DFT results

We ran rev-vdW-DF2//PBE0-D3(BJ) on the gas-phase reaction Al(N(CH3)2)(C2H5)2 → AlH(C2H5)2 + CH3NCH2 (remark: the same calculation in ωB97M-V missed its lab check on main-group barriers; the saddle lies below the separated products) and found that its activation enthalpy ΔH‡ at 298 K, one step is 136.1 kJ/mol. We ran ωB97X-D3(BJ) on the gas-phase reaction MoF6 + cyclo[CH2SiH2CH2SiH2] → Mo(CH2SiH2CH2SiH2F)F5 (second reactant: a molecular model of a carbosilane ring of two Si; surface modeled: a low-k organosilicate) and found that its R_Mo–F (reacting bond in reactant 1) is 1.82 Å, its Mayer bond order of the first reactant's reacting molybdenum–fluorine bond is 0.97, its Hirshfeld partial charge on the Mo atom of the first reactant is 1.15 e, its bond distance d(Si–C) (reactant 2, reacting bond) is 1.89 Å, its Mayer bond order of the reacting Si-C bond in the second reactant is 1.03 and its reaction-site Si charge in the second reactant from Hirshfeld population analysis is 0.34 e. We ran r²SCAN+rVV10 on the reaction IMe → C5H7N2* + H* (by C-H scission, with the H going to the surface's N; IMe = 1,3-dimethylimidazol-2-ylidene) on bare TiN(100) (1.16 nm² cell) and found that its H–N bond length of the newly formed bond in the product is 1.03 Å. We ran PBE0-D3(BJ) on gaseous WOCl4 (10 Pa in 100 Pa of N2) (remark: not checked against measurements) and found that its common logarithm of the equilibrium monomer content at 100 °C, as a fraction of formula units is 0.0, its common logarithm of the equilibrium monomer content at 200 °C, as a fraction of formula units is 0.0, its common logarithm of the equilibrium monomer content at 300 °C, as a fraction of formula units is 0.0 and its common logarithm of the equilibrium monomer content at 400 °C, as a fraction of formula units is 0.0. We ran r²SCAN with semicore states on an O atom (bonded to 1 In, 1 Ga and 1 Zn at 1.87 to 2.03 Å) in amorphous 2:1:3 indium-gallium-zinc oxide (defect-free, quenched sample 2) (remark: such values missed their lab check; a learned potential made the glass) and found that its C_Q(¹⁷O) is 5.21 MHz. We ran r²SCAN+rVV10 on the reaction O-H* + TiCl4 → O-TiCl3* + HCl at a full inhibitor layer of bis(dimethylamino)dimethylsilane (bound by SiMe2(NMe2)2 + H* → SiC4H12N* + C2H7N; 2.1 per nm²), less one molecule per cell, on a-SiO2 (4.1 OH/nm²) (1.45 nm² cell) (remark: not checked against measurements; a higher saddle may lie on the way; an unconfirmed saddle; one patch of a glass that a learned potential made; the reference layer relaxed to a lower form; the slab has a lower form) and found that its TS energy relative to separated reactants is -0.03 eV and its activation barrier from the adsorbed state is 0.53 eV. When Ga-site Ir in InGaZnO4 in P2/m, no. 10 (Ga and Zn ordered in rows, charge +3, spin 1/2, about Cs symmetry, nucleus: In with 6 O at 2.15 to 2.23 Å, 4.87 Å from the atom with the most spin) is calculated with PBEsol on HSE06 geometries, the e²Qq/h of ¹¹⁵In is 182 MHz and the N↑ − N↓ in the atom's Voronoi cell is 0.000 electrons. When rock salt ZnO (stress-free) is calculated with HSE06 on r²SCAN+rVV10 geometries (remark: the same calculation in r2SCAN+rVV10 missed its lab check), the total energy relative to the wurtzite structure is 263.4 meV per formula unit. When substitutional Ta at the Ti site 1.8 Å below the Si-terminated C54-TiSi2(111) surface (axes a < b < c) is calculated with RPBE on rescaled rev-vdW-DF2 geometries (remark: the same calculation in rev-vdW-DF2 missed its lab check on pure metals; the clean surface is partly reconstructed), the formation energy of substitutional Ta on the Ti site (referenced to the elemental solids) is 0.40 eV and the ΔE_seg (this site minus the equivalent site at 4.7 Å depth) is 0.16 eV. We ran r²SCAN + SOC + Boltzmann transport with a constant mean free path on Ni2TaGa in Fm-3m (r2SCAN structure) (remark: not checked against measurements; the lattice has imaginary phonons at 295 K in one or more functionals) and found that its transverse Lorentz-force magnetoresistance Δρ/ρ (mean over three axes, B × MFP = 100 T nm) is 0.54 %, its transverse Lorentz-force magnetoresistance Δρ/ρ (mean over three axes, B × MFP = 1000 T nm) is 34 %, its longitudinal orbital magnetoresistance Δρ/ρ at Bℓ = 100 T nm, averaged over three axes is 0.16 % and its longitudinal orbital magnetoresistance Δρ/ρ at Bℓ = 1000 T nm, averaged over three axes is 3.4 %. We ran HSE06 on r²SCAN+rVV10 geometries on Lu-doped wurtzite Al0.83Sc0.17N with Lu on 4.17% of cation sites (stress-free, one quasi-random Al38Sc8Lu2N48 cell, uniform polarization reversal through the layered hexagonal structure) and found that its calculated bandgap (at the transition state) is 3.40 eV. We ran r2SCAN on a defect pair of Hf-site Nb and a vacant O site in m-HfO2 (on the O site with 4 Hf neighbours at a mean 2.20 Å, net spin 0 μB at charge +1 and 1 μB at charge 0) (remark: the host also self-traps holes; such barriers missed their lab check, and real ones can be far lower) and found that its hole capture barrier Eb (classical, CCD, initial charge state q = 0) is 1.81 eV and its hole capture barrier from Marcus theory (initial charge state 0) is 1.83 eV. We ran CCSD(T)//PBE0-D3(BJ) on the gas-phase reaction InMe3(NHMe2) → InMe3 + HNMe2 and found that its DH_298 (bond dissociation enthalpy) is 81.9 kJ/mol. When gas-phase WHF2 fragmenting into WF2 and atomic hydrogen is calculated with PBE0-D3(BJ)//ωB97X-D3(BJ) (remark: not checked against measurements; a ground state's spin is unsure), the bond dissociation energy (BDE) at 0 K is 2.72 eV. When (Ca, H) co-doped anatase TiO2 (1 Ca_Ti + 2 H_i in 8 f.u.) (lowest arrangement found, stress-free, space group P1) is calculated with r²SCAN+rVV10 (remark: not checked against measurements), the O contribution to the valence band maximum is 0.97 and the normalized projection of the CBM onto Ti atoms is 0.97. We ran r²SCAN+rVV10 on dicobalt hexacarbonyl tert-butylacetylene adsorbed on AlN(0001), with NH2 on three in four of the top Al atoms and NH3 on the rest (coverage 1.00 per nm², intact) (remark: the slab has an unscreened polarization field) and found that its Q_Bader(adsorbate), net is -0.06 e and its adsorption-induced vacuum level shift is 0.40 eV. When one H2O molecule in hydrogenated amorphous SiCN with 39 atomic percent hydrogen (simulated as Si36N22C28H54) (at one cell's bottleneck, centred 2.03 Å from the nearest atom of the undisturbed glass, closest contact H to H 1.46 Å) is calculated with PBE0-D3(BJ) on r²SCAN+rVV10 geometries (remark: not checked against measurements; the glass is a bond-switching model; for the intact gas, which may also react with the glass), the gas permeation barrier, taken as the maximum insertion energy along the easiest path through the glass with respect to the free gas is -0.16 eV and the diffusion barrier (highest point on the lowest-barrier path through the glass, relative to the lowest-energy site) is 0.40 eV. We ran r²SCAN+rVV10 on a 3-layer stack of GaS in AbbA CaaC AccA stacking (sites lettered from the bottom, anions in capitals) (remark: not checked against measurements) and found that its atom-averaged electrostatic potential of layer 2 minus that of layer 1 (counting from the bottom) is 17.1 mV, its interlayer charge transfer (electrons moving from layer 1 up to layer 2) is -0.55 ×10¹² cm⁻², its atom-averaged electrostatic potential of layer 3 minus that of layer 2 (counting from the bottom) is -6.2 mV and its interlayer charge transfer (electrons moving from layer 2 up to layer 3) is 0.03 ×10¹² cm⁻². We ran G0W0 from r²SCAN + r²SCAN relaxation energies on the O interstitial in Al7BN8 in Cm, no. 8 (an ordered alloy) (remark: a lower state may be missing; the host's gap may be too narrow; the guest may have taken a host atom's site; not converged with the cell's size; not checked against measurements) and found that its (+/0) defect level above the top of the valence band is 1.97 eV. When the sublimation Ga2(dmae)2Cl4(s) → Ga2(dmae)2Cl4(g) (molecular crystal, space group P21/c, 2 formula units per primitive cell) is calculated with r²SCAN-D4//rev-vdW-DF2 (remark: the same calculation in rev-vdW-DF2 missed its lab check on differences between like compounds), the static sublimation energy without vibrational contributions is 138.0 kJ/mol, the ΔH_subl at T = 298 K is 132.8 kJ/mol and the DFT-D4 dispersion term in the electronic sublimation energy is 72.7 kJ/mol. When the etch step (*O)(*Si)(*SiF)SiF + HF(g) → (*O)(*Si)SiF2 + *SiHF (HF breaking the Si-Si dimer bond; O inserted in one of its back bonds) on (2×1) Si(100) with one fluorine atom chemisorbed on each atom of the surface dimers (1.18 nm² cell) is calculated with r²SCAN+rVV10 (remark: this method missed its lab check on barriers), the activation energy from the adsorbed state is 1.56 eV, the barrier height relative to the separated reactants is 1.16 eV and the reverse barrier is 3.20 eV. We ran PBEsol on pseudomorphic Re on bare WC(0001), ending in W (remark: the same calculation in r2SCAN+rVV10 missed its lab check on wetting; a layer relaxed to another structure in this method) and found that its differential formation energy per atom of monolayer 1, unstrained bulk metal reference (wetting if negative) is 0.48 eV, its energy per atom to add ML 2, referenced to strain-free bulk metal is -0.25 eV, its formation energy of the first monolayer per unit area, from the bulk metal and the bare substrate is 1.05 J/m^2 and its per-atom atomization energy of the first adsorbed monolayer, to free atoms and the bare substrate is 8.31 eV. When an isolated slab with 16 metal-atom layers built from bulk ferroelectric Pca21 ZrO2 in the (011) orientation (polar axis c, bare, faces named by its polarization as cut) is calculated with r²SCAN+rVV10 (remark: not checked against measurements; the film left that phase as it relaxed, and what it became depends on the search), the average bond length in cation layer 7 from the positive polar surface is 2.129 Å, the average bond length in cation layer 8 from the positive polar surface is 2.131 Å, the average bond length in cation layer 9 from the positive polar surface is 2.131 Å, the average bond length in cation layer 10 from the positive polar surface is 2.128 Å, the average bond length in cation layer 11 from the positive polar surface is 2.133 Å and the average bond length in cation layer 12 from the positive polar surface is 2.127 Å. We ran PBEsol + a wind-force scattering model on the jump of one host Al atom into a neighboring Al vacancy in Os2Al3 in I4/mmm (2.68 Å jump with fractional vector -0.5, -0.5, 0.11, from the 4e Al site to an equivalent one) (remark: the same calculation in r2SCAN missed its lab check; its sign is often wrong in transition metals) and found that its wind effective charge–resistivity product K for current along the hop direction (negative if the atom is pushed with the electrons) is -119 μΩ-cm.